PBEsol ΔSCF on HSE06 geometries gives a Si atom (bonded to 1 O at 1.62 Å and 3 Si at 2.30 to 2.31 Å; bonded to the added O; 7.4 Å into the Si from the interface) at interstitial O (charge 0; 8.1 Å into the Si from the interface) in a stack of SiO2 on Si(001) under 1.5% biaxial compression (remark: atoms' shifts narrowly missed their lab check; one small model of the interface; the frozen core made Si's shifts 12% too large in test molecules) a Si 2p binding energy shift with respect to the same atom without the defect of 0.47 eV, a Si 2p ΔBE, initial-state part (with defect minus without, same atom) of 0.20 eV and a core-hole screening contribution to the Si 2p shift with respect to the same atom in the absence of the defect of 0.27 eV.
r²SCAN ΔSCF on HSE06 geometries gives a Si atom (bonded to 3 O at 1.60 to 1.85 Å and 1 C at 1.88 Å; 2.5 Å from the defect's centre; 1.0 Å into the amorphous SiO2 from the interface) at an O vacancy (charge +2; 1.7 Å into the amorphous SiO2 from the interface) in a stack of SiO$_{2}$/4H-SiC(11$\bar{2}$0) (remark: atoms' shifts narrowly missed their lab check; one small model of the interface; a bond of the stack has broken; a final state kept from drawing electrons into an empty level; the frozen core made Si's shifts 12% too large in test molecules; includes this model's interface dipole) a Si 2p core-level shift relative to the mean binding energy inside defect-free 4H-SiC of 3.80 eV.